DFT results

DFT-PBEsol predicts that Hg$_{\mathrm{In}}$ in Ti$_6$MnIn$_2$ [P$\bar{6}$2m] (on 1 of 6 sublattice sites) has a DOS near E$_F$ (about ±0.4 eV) of 1.170 states/eV per atom.
DFT (LDA) gives Ga$_3$Al$_2$N$_2$SbP$_2$ [Cm] a DOS near E$_F$ (about ±0.4 eV) of 0.103 states/eV per atom.
DFT-PBEsol predicts that Ga substituting for Si (site 1 of 2) in Ta2MoSi2C5 [P3m1] (1 in 8) has a DOS near E$_F$ (about ±0.4 eV) of 0.413 states/eV per atom.
DFT (LDA) gives N substituting for C in Nb2CSe2 [P-3m1] (11.1% N) (remark: doubtful: the cells may differ in a second way, such as a distortion that only some of them made, so their differences needn't come from the stated change) a DOS near E$_F$ (about ±0.4 eV) of 0.251 states/eV per atom.
MVS gives As substituting for N in TaMoN [P4/nmm] (6.25% As) a DOS near E$_F$ (about ±0.4 eV) of 0.275 states/eV per atom.
DFT (r2SCAN) predicts that Al$_{\mathrm{Mg}}^{×}$ (10-fold site) in BaMg$_8$Al$_4$ [I4/mmm] (52 atoms per supercell) has a DOS near E$_F$ (about ±0.4 eV) of 0.367 states/eV per atom.
DFT (LDA) gives Y3Se2 [R-3m] a DOS near E$_F$ (about ±0.4 eV) of 0.803 states/eV per atom.
r2SCAN+SOC predicts that C$_{\mathrm{i}}^{×}$ in Rh$_3$IrGe$_4$ [Pm] (32 atoms per supercell) has a DOS near E$_F$ (about ±0.4 eV) of 0.271 states/eV per atom.
HSEsol predicts that Ba$_5$Al$_5$Sn [P$\bar{6}$m2] (remark: doubtful) has a DOS near E$_F$ (about ±0.4 eV) of 0.298 states/eV per atom.
hybrid DFT (HSE06) predicts that Li$_{\mathrm{Ga}}$ in MAX-phase Ta$_2$GaC (on 1 of 8 sublattice sites) has a DOS near E$_F$ (about ±0.4 eV) of 0.287 states/eV per atom.
hybrid DFT (HSE06) predicts that Na$_{\mathrm{Li}}$ in LiRuO$_3$ [R$\bar{3}$c] (on 1 of 8 sublattice sites) (remark: doubtful: a missing or small moment may come from starting with too little spin, or none) has a DOS near E$_F$ (about ±0.4 eV) of 0.407 states/eV per atom.
DFT (LDA) predicts that a neutral Ca-on-Sc antisite (site 1 of 2) in CaSc4Se5 [C2/m] (30-atom cell) has a DOS near E$_F$ (about ±0.4 eV) of 0.463 states/eV per atom.